Calculated properties

Crystal, Case, Theory, Remark, Result
bare (-111) surface of monoclinic ZrO2, "surface O atom (bonded to 3 Zr, and to S of the adsorbate; 0.2 Å below the adsorbate-free surface's top heavy atom) beside reacted SF4 (split into F3S (on O and Zr) and F (on Zr)), at a coverage of 0.75/nm²", HSE06 ΔSCF on r2SCAN+rVV10 geometries, "its lab check passed, but had no case like this; other products may be lower", "O 1s binding energy (referenced to the vacuum level of the adsorbate-free surface, calibrated to one measured line) 538.56 eV; O 1s core-level shift with respect to the substrate line 3.38 eV"
F-terminated monoclinic HfO2(001) (7.6 bridging F/nm²), "O atom (in C2H5O; bonded to C, and to Hf of the surface) of reacted Si(OEt)4 (split into C6H15O3Si (on Hf and O) and C2H5O (on Hf)), at a coverage of 0.95/nm²", r2SCAN ΔSCF on r2SCAN+rVV10 geometries, "its lab check passed, but had no case like this; one of several forms of this termination; the surface is metastable, as it has a lower form; other products may be lower", "O 1s binding energy (referenced to the vacuum level of the adsorbate-free surface, calibrated to one measured line) 536.44 eV; O 1s core-level shift with respect to the substrate line 0.00 eV; O 1s XPS shift due to initial-state effects, measured from the substrate's own peak -0.62 eV; relaxation contribution to the O 1s chemical shift with respect to the substrate peak 0.62 eV"
amorphous InGaZnO4 with 6.9 OH groups/nm², "surface O atom (bonded to Ga, and to Hf of the adsorbate; 0.6 Å below the adsorbate-free surface's top heavy atom) beside the adsorbed product of the step O-H* + O-Hf(NMe2)3* → (O)2Hf(NMe2)2* + HNMe2 (earlier: Hf(NMe2)4 binds at O-H and loses NMe2 as HNMe2), at a coverage of 0.86/nm²", r2SCAN ΔSCF on r2SCAN+rVV10 geometries, "its lab check passed, but had no case like this; one small patch, and a learned potential made the glass; the surface is metastable, as it has a lower form; the product may have lower forms", "O 1s binding energy (referenced to the vacuum level of the adsorbate-free surface, calibrated to one measured line) 534.34 eV; O 1s core-level shift with respect to the substrate line -0.21 eV; O 1s XPS shift due to initial-state effects, measured from the substrate's own peak -0.66 eV; relaxation contribution to the O 1s chemical shift with respect to the substrate peak 0.45 eV"
"fluorinated wurtzite ZnO(0001), with 5.6 bridging F per nm²", "O atom (in C2H3O2; bonded to C, and to Zn of the surface; one of 2 alike) of reacted acetic acid (split into C2H3O2 (on Zn) and H (on F)), coverage 0.92 per nm²", HSE06 ΔSCF on r2SCAN+rVV10 geometries, "its lab check passed, but had no case like this; the slab has an unscreened polarization field; the slab's own field lowers the top's lines by roughly 0.2 eV against the substrate's; other products may be lower", "O 1s binding energy (referenced to the vacuum level of the adsorbate-free surface, calibrated to one measured line) 537.17 eV; O 1s core-level shift with respect to the substrate line 1.32 eV"
bare Mo(110) slab, "O atom (bonded to C, and to 2 Mo of the surface; one of 2 alike) of intact adsorbed Cr(CO)6, at a coverage of 0.89/nm²", RPBE ΔSCF on r2SCAN+rVV10 geometries, "its lab check passed, but had no case like this", "O 1s BE (vs. EF, one-point calibration to experiment) 531.33 eV"
(101)-oriented α-cristobalite SiO2 with 4.9 × 10¹⁴ surface OCH3 groups/cm², "O atom (in CO; bonded to C) of reacted CO (turned into C2H3O (with CH3 from the slab, on O)), at a coverage of 0.61/nm²", PBEsol ΔSCF on r2SCAN+rVV10 geometries, "its lab check passed, but had no case like this; other products may be lower", "O 1s binding energy (referenced to the vacuum level of the adsorbate-free surface, calibrated to one measured line) 536.61 eV; O 1s core-level shift with respect to the substrate line -0.25 eV"
bare β-Ga2O3(010), "surface O atom (bonded to Ga, and to Hf of the adsorbate; 0.8 Å above the adsorbate-free surface's top heavy atom) beside the adsorbed product of the step Hf(NMe2)4 → Hf(NMe2)3* + NMe2*, coverage 0.73 per nm²", PBEsol ΔSCF on r2SCAN+rVV10 geometries, "its lab check passed, but had no case like this; the surface is metastable, as it has a lower form; the product may have lower forms", "O 1s binding energy (referenced to the vacuum level of the adsorbate-free surface, calibrated to one measured line) 536.63 eV; O 1s core-level shift with respect to the substrate line 0.20 eV"
amorphous Ta2O5 with 4.7 OH groups/nm², "surface O atom (bonded to H and Ta, and to Al of the adsorbate; 0.8 Å below the adsorbate-free surface's top heavy atom) beside the adsorbed product of the step O-H* + O-AlMeCl* → (O)2AlCl* + CH4 (earlier: AlMe2Cl monomer binds at O-H and loses Me as CH4), at a coverage of 0.79/nm²", PBEsol ΔSCF on r2SCAN+rVV10 geometries, "its lab check passed, but had no case like this; one small patch, and a learned potential made the glass; the surface is metastable, as it has a lower form; the product may have lower forms", "O 1s binding energy (referenced to the vacuum level of the adsorbate-free surface, calibrated to one measured line) 537.60 eV; O 1s core-level shift with respect to the substrate line 2.26 eV"
surface-hydroxylated (0001) α-Al2O3 (areal density of bridging OH = 15.3 nm⁻²), "surface O atom (bonded to 2 Al, and to V of the adsorbate; accepting an H bond from O; level with the adsorbate-free surface's top heavy atom) beside the adsorbed product of the step O-H* + VOCl3 → O-VOCl2* + HCl, at a coverage of 0.73/nm²", r2SCAN ΔSCF on r2SCAN+rVV10 geometries, "its lab check passed, but had no case like this; the product may have lower forms", "O 1s binding energy (referenced to the vacuum level of the adsorbate-free surface, calibrated to one measured line) 534.37 eV; O 1s core-level shift with respect to the substrate line 0.13 eV; O 1s XPS shift due to initial-state effects, measured from the substrate's own peak 0.83 eV; relaxation contribution to the O 1s chemical shift with respect to the substrate peak -0.70 eV"
monoclinic HfO2(001) sandwiched between Ti3AlC(001) electrodes, O atom (bonded to 3 Hf at 1.98 to 2.13 Å; 3.4 Å from the defect's centre; 4.3 Å into the monoclinic HfO2(001) from the electrode's outer plane) at Nb on Hf's site (2.2 Å into the monoclinic HfO2(001) from the electrode's outer plane) in a stack, LAK ΔSCF on r2SCAN geometries, atoms' shifts narrowly missed their lab check; one small model of the interface; the stack's own moments are left out; the oxide's binding energies are probably too high, "O 1s core-electron binding energy (CEBE) from the Fermi level, with one-line calibration to experiment 531.09 eV"
bare Pt(111) slab, "O atom (in C5MoO5; bonded to C; O-C 1.13 Å) of reacted Mo(CO)6 (split into C5MoO5 (on Pt) and CO (on Pt)), at a coverage of 0.94/nm²", RPBE ΔSCF on r2SCAN+rVV10 geometries, "its lab check passed, but had no case like this; other products may be lower; a charge-transfer final state, so the main line may lie higher", "O 1s BE (vs. EF, one-point calibration to experiment) 532.55 eV"
bare C54-TiSi2(001), "O atom (bonded to 2 Si and Ti of the surface) of reacted SO2 (split into 2 × O (on Si and Ti) and S (on Si and Ti)), coverage 0.64 per nm²", PBEsol ΔSCF on r2SCAN+rVV10 geometries, "its lab check passed, but had no case like this; the thin slab distorts; the surface is metastable, as it has a lower form; other products may be lower", "O 1s BE (vs. EF, one-point calibration to experiment) 531.44 eV"
amorphous HfO2 and amorphous SiO2 between TiN(001) electrodes with 1.7 more O per nm², O atom (bonded to 2 Si at 1.59 to 1.66 Å with an angle of 166°; 2.2 Å from the defect's centre; 4.0 Å into the amorphous SiO2 from the electrode's outer plane) at an O vacancy (2.0 Å into the amorphous SiO2 from the electrode's outer plane) in a stack, r2SCAN ΔSCF, "atoms' shifts narrowly missed their lab check; one small model of the interface; the stack has a lower, rebuilt form; the oxide's binding energies are probably too high", "O 1s core-electron binding energy (CEBE) from the Fermi level, with one-line calibration to experiment 531.62 eV"
bare RuAl (110) substrate, "O atom (bonded to C; O-C 1.18 Å; one of 2 alike) of intact adsorbed dicobalt hexacarbonyl tert-butylacetylene, at a coverage of 1.00/nm²", PBEsol ΔSCF on r2SCAN+rVV10 geometries, "its lab check passed, but had no case like this; partly dissociated, with a bond stretched by over 18%; at best metastable, as a reacted form is lower", "O 1s BE (vs. EF, one-point calibration to experiment) 530.91 eV"
TiN(111)/Hf0.5Zr0.5O2 (orthorhombic)/TiN(111) + 5.6 O/nm², O atom (bonded to 2 Hf at 1.99 to 2.11 Å and 2 Zr at 2.14 to 2.82 Å; 3.3 Å from the defect's centre; 3.9 Å into the orthorhombic Hf0.5Zr0.5O2 from the electrode's outer plane that the polarization points towards) at N on O's site (1.5 Å outside the electrode's outer plane that the polarization points towards) in a stack, LAK ΔSCF on r2SCAN geometries, atoms' shifts narrowly missed their lab check; one small model of the interface; the oxide has a head-to-head domain wall; the oxide's binding energies are probably too high, "O 1s core-electron binding energy (CEBE) from the Fermi level, with one-line calibration to experiment 531.45 eV"
TiN(111) with a mixed O/OH termination (O:OH = 2:1) filling all sites of the next N layer, "surface O atom (bonded to 3 Ti, and to Hf of the adsorbate; 0.2 Å above the adsorbate-free surface's top heavy atom) beside reacted Hf(NMe2)4 (turned into C8H27HfN4 (with H3 from the slab, on O)), at a coverage of 0.62/nm²", RPBE ΔSCF on r2SCAN+rVV10 geometries, "its lab check passed, but had no case like this; an idealized termination; other products may be lower; the hole is probably overscreened in this small cell", "O 1s BE (vs. EF, one-point calibration to experiment) 531.24 eV"
bare Cu2O (111) substrate, "O atom (in CH3O3S; bonded to S; one of 2 alike) of reacted MeSO3H (split into CH3O3S (on Cu) and H (on O)), at a coverage of 0.81/nm²", HSE06 ΔSCF on r2SCAN+rVV10 geometries, "its lab check passed, but had no case like this; another termination may be more stable; the surface is metastable, as it has a lower form; includes a rearrangement of the slab; other products may be lower", "O 1s binding energy (referenced to the vacuum level of the adsorbate-free surface, calibrated to one measured line) 536.64 eV; O 1s core-level shift with respect to the substrate line 0.97 eV"
bare Cu(100) slab, "O atom (bonded to C; one of 4 alike) of intact adsorbed Mo(CO)6, at a coverage of 0.99/nm²", r2SCAN ΔSCF on r2SCAN+rVV10 geometries, "its lab check passed, but had no case like this; at best metastable, as a reacted form is lower", "O 1s BE (vs. EF, one-point calibration to experiment) 532.75 eV"
bare MgO(100), "surface O atom (bonded to 5 Mg, and to Cl of the adsorbate; 0.2 Å above the adsorbate-free surface's top heavy atom) beside intact adsorbed ClF3, coverage 0.71 per nm²", PBEsol ΔSCF on r2SCAN+rVV10 geometries, "its lab check passed, but had no case like this; at best metastable, as a reacted form is lower; less sure, as electrons probably drifted into a level that the hole pulls down", "O 1s binding energy (referenced to the vacuum level of the adsorbate-free surface, calibrated to one measured line) 535.30 eV; O 1s core-level shift with respect to the substrate line 1.26 eV"
hydroxylated (0001) slab of hexagonal La2O3 (OH coverage: 10.0 nm⁻²), "O atom (in C5H7O2; bonded to C, and to La of the surface) of reacted acetylacetone (enol) (split into C5H7O2 (on La) and H (on O)), at a coverage of 0.83/nm²", PBEsol ΔSCF on r2SCAN+rVV10 geometries, "its lab check passed, but had no case like this; one of several forms of this termination; the surface is metastable, as it has a lower form; other products may be lower; a little less sure, as it converged slowly", "O 1s binding energy (referenced to the vacuum level of the adsorbate-free surface, calibrated to one measured line) 535.13 eV"
"hydroxylated bixbyite Y2O3(111), with 3.1 bridging OH per nm²", "surface O atom (bonded to 3 Y, and to Mo of the adsorbate; 0.5 Å below the adsorbate-free surface's top heavy atom) beside reacted MoO2Cl2 (split into ClMoO2 (on O and Y) and Cl (on Y)), coverage 0.52 per nm²", HSE06 ΔSCF on r2SCAN+rVV10 geometries, "its lab check passed, but had no case like this; other products may be lower", "O 1s binding energy (referenced to the vacuum level of the adsorbate-free surface, calibrated to one measured line) 533.68 eV; O 1s core-level shift with respect to the substrate line 0.87 eV"
bare (100)-oriented germanium surface with asymmetric dimers in a primitive (2×2) pattern, "O atom (bonded to C, and to Ge of the surface) of intact adsorbed acetone, at a coverage of 0.78/nm²", r2SCAN ΔSCF on r2SCAN+rVV10 geometries, -, "O 1s binding energy (referenced to the vacuum level of the adsorbate-free surface, calibrated to one measured line) 535.11 eV"
hydroxylated anatase TiO2(001) slab with 4.7 terminally bound OH per nm² of surface, "O atom (in C6H18N3O3Ti; bonded to H and O; donating an H bond to O) of the adsorbed product of the step O-Ti(NMe2)3* + O3 → O-Ti(NMe2)2(NMeCH2-OOOH)* (earlier: Ti(NMe2)4 binds at O-H and loses NMe2 as HNMe2), at a coverage of 0.78/nm²", r2SCAN ΔSCF on r2SCAN+rVV10 geometries, "its lab check passed, but had no case like this; the real surface's full reconstruction is left out; the product may have lower forms; less sure, as electrons probably drifted into a level that the hole pulls down", "O 1s binding energy (referenced to the vacuum level of the adsorbate-free surface, calibrated to one measured line) 539.01 eV; O 1s core-level shift with respect to the substrate line 3.35 eV; relaxation contribution to the O 1s chemical shift with respect to the substrate peak 1.63 eV"
"(OH + H)/Si(100)-(2×1) (one pair per dimer, all OH on one side of the row)", "O atom (in a molecule with no bond to the surface; bonded to H and O; accepting an H bond from O, donating an H bond to O; one of 2 alike) of intact adsorbed H2O2, at a coverage of 0.85/nm²", HSE06 ΔSCF on r2SCAN+rVV10 geometries, "the surface is metastable, as it has a lower form; at best metastable, as a reacted form is lower; less sure, as electrons probably drifted into a level that the hole pulls down; a charge-transfer final state, so the main line may lie higher", "O 1s binding energy (referenced to the vacuum level of the adsorbate-free surface, calibrated to one measured line) 537.95 eV"